Computed values

Crystal & Space group & System & Theory & Remark & Result & experiment \\
\hline
2H-aluminum nitride & - & neutral Al vacancy (VAl), 36-atom cell, Al-rich growth conditions & DFT (PBE) & - & defect formation energy 9.09 eV & - \\
GaAl & Cm, #8 & (010) face, 8.9-Å-thick slab & DFT (PBEsol) & - & density of states within about 0.2 eV of the Fermi level 0.463 states/eV per atom & - \\
Sn$_{4}$Si$_{4}$C$_{5}$Ge$_{3}$ & Pm, #6 & neutral Ge on the Si site (GeSi) (site 2 of 4), 32-site supercell & r2SCAN meta-GGA & - & mean outward shift of the defect site's first shell of neighbours 0.084 Å; largest shift of a host atom 0.086 Å & - \\
Al$_{2}$PSb & Pm, #6 & - & r2SCAN meta-GGA & - & volume 24.6 Å³/atom & - \\
rutile-type manganese(II) fluoride & - & Ni replacing Mn (NiMn), 1 out of 8 & HSE06 hybrid DFT & - & calculated widest gap near the Fermi level 4.813 eV; calculated gap between filled and empty levels 4.813 eV; net spin moment of the cell 3 μB; largest spin moment on one atom 4.632 μB & undoped MnF2 (rutile, P42/mnm): band gap = 9.0 eV \\
HfZrO4 & P21 & - & DFT (PBE) & - & shortest distance between two atoms 2.051 Å & - \\
rock-salt ScN & Fm-3m & (110) surface, 11.1 Å film & DFT (PBEsol) & - & surface energy 2.96 J/m2 & - \\
Y2AlSnGe2 & C2/m & (100) surface, 5.2 Å film & AM05 & - & work function 2.70 eV & - \\
Ga$_{3}$As$_{2}$Sb & I$\bar{4}$m2, #119 & - & DFT (PBE) & doubtful: it includes the strain energy of another functional's geometry & energy of formation -0.25 eV/atom & - \\
In$_{2}$Ga$_{2}$As$_{3}$Sb & Cm, #8 & - & DFT (PBEsol) & - & lowest optical phonon at the zone centre (negative if imaginary) 33.87 cm⁻¹ & - \\
Mg$_{2}$OsH$_{6}$ & Fm$\bar{3}$m, #225 & - & HSE06@PBE & - & calculated band gap 4.62 eV & - \\
Ti2AlN & P63/mmc & neutral H interstitial, 32-atom cell, from the pure elements & SevenNet-l3i5 (machine-learned potential) & - & defect formation energy 0.12 eV & - \\
HfTaSe$_{4}$ & P$\bar{3}$m1, #164 & neutral Hf vacancy (VHf), 24-atom simulation cell, with respect to the elemental phases & rev-vdW-DF2 & - & defect formation energy 6.25 eV & - \\
scheelite lanthanum niobate & - & (001) face, 5.9-Å-thick slab & rev-vdW-DF2 & doubtful: it includes the strain energy of another functional's geometry & surface energy 0.86 J/m2 & - \\
Co$_{3}$Ge$_{2}$ & P$\bar{6}$m2, #187 & (11$\bar{2}$0) face, 3.9-Å-thick slab & DFT (PBEsol) & - & mean distance to the nearest neighbour 2.365 Å; distance between the film's outermost nuclei 2.319 Å; shortest distance between two atoms 2.348 Å & - \\
B2 FeRh & Pm-3m & (110) surface, 10.5 Å film & DFT (PBEsol) & - & surface energy 2.25 J/m2 & - \\
molybdomenite (lead selenite) & - & (001) face, 12.8-Å-thick slab & r2SCAN meta-GGA & - & surface energy 0.18 J/m2 & - \\
MgCdSn2O6 & R3 & In substituting for Sn (site 1 of 2), 1 in 8 & r2SCAN meta-GGA & - & net spin moment of the cell 1 μB; largest spin moment on one atom 0.096 μB & - \\
tetragonal STO & - & - & r2SCAN meta-GGA & - & energy of formation -3.48 eV/atom & SrTiO3 (Pm-3m): formation enthalpy = -1672.4 kJ/mol (298 K) \\
Zn$_{2}$SeS & Pmn2$_{1}$, #31 & (100) face, 5.8-Å-thick slab & PBE+U & - & calculated band gap 2.76 eV & - \\
TiSiO4 & P2/c & - & DFT (PBEsol) & - & volume 9.9 Å³/atom & - \\
NiFe & R$\bar{3}$m, #166 & (11$\bar{2}$0) face, 4.9-Å-thick slab & DFT (PBEsol) & - & density of states within about 0.2 eV of the Fermi level 1.062 states/eV per atom; spin polarisation near the Fermi level -64.12 %; largest spin moment on one atom 2.906 μB & - \\
Sn2BiNbO6 & R3 & sheet, 2 layers & MS2 & - & hole mass (harmonic mean over directions) 0.625 m_e & - \\
InGaSe$_{2}$ & P$\bar{3}$m1, #164 & 2D sheet, 2 layers thick & DFT-LDA & - & electron affinity 4.79 eV & - \\